First-principles data

TiPo (P63/mmc) | r2SCAN | optical reflectivity R at 450 nm 32 % | optical reflectivity R at 550 nm 32 % | optical reflectivity R at 633 nm 32 % | optical reflectivity R at 650 nm 32 %
PtCu₃Zn (C2/m) | r2SCAN | optical reflectivity R at 450 nm 56 % | optical reflectivity R at 550 nm 60 % | optical reflectivity R at 633 nm 66 % | optical reflectivity R at 650 nm 67 %
Ca₃ScSe₄ (P4/mmm) | r2SCAN | optical reflectivity R at 450 nm 18 % | optical reflectivity R at 550 nm 13 % | optical reflectivity R at 633 nm 8 % | optical reflectivity R at 650 nm 8 %
W₅MoCr₄ (P4/mmm) | r2SCAN | optical reflectivity R at 450 nm 59 % | optical reflectivity R at 550 nm 57 % | optical reflectivity R at 633 nm 56 % | optical reflectivity R at 650 nm 57 %
Y₃Ir₂In₄ (P6̄) | r2SCAN | optical reflectivity R at 450 nm 49 % | optical reflectivity R at 550 nm 50 % | optical reflectivity R at 633 nm 52 % | optical reflectivity R at 650 nm 51 %
Mg₃Ir₂Al (Fd3̄m) | r2SCAN | optical reflectivity R at 450 nm 53 % | optical reflectivity R at 550 nm 53 % | optical reflectivity R at 633 nm 54 % | optical reflectivity R at 650 nm 54 %
Ti₂MoPd (Fm3̄m) | r2SCAN | optical reflectivity R at 450 nm 65 % | optical reflectivity R at 550 nm 59 % | optical reflectivity R at 633 nm 56 % | optical reflectivity R at 650 nm 57 %
Sc₂Ni₂Ga (C2/c) | r2SCAN | optical reflectivity R at 450 nm 50 % | optical reflectivity R at 550 nm 52 % | optical reflectivity R at 633 nm 55 % | optical reflectivity R at 650 nm 56 %
Sr₂AuSn (P4/mmm) | r2SCAN | optical reflectivity R at 450 nm 41 % | optical reflectivity R at 550 nm 45 % | optical reflectivity R at 633 nm 60 % | optical reflectivity R at 650 nm 61 %
YCu₁₁Si (C2/m) | r2SCAN | optical reflectivity R at 450 nm 58 % | optical reflectivity R at 550 nm 62 % | optical reflectivity R at 633 nm 69 % | optical reflectivity R at 650 nm 71 %
Ag₅In₂Sn (I4/mmm) | r2SCAN | optical reflectivity R at 450 nm 75 % | optical reflectivity R at 550 nm 78 % | optical reflectivity R at 633 nm 77 % | optical reflectivity R at 650 nm 77 %
TiPdZn (P6₃/mmc) | r2SCAN | optical reflectivity R at 450 nm 53 % | optical reflectivity R at 550 nm 64 % | optical reflectivity R at 633 nm 64 % | optical reflectivity R at 650 nm 63 %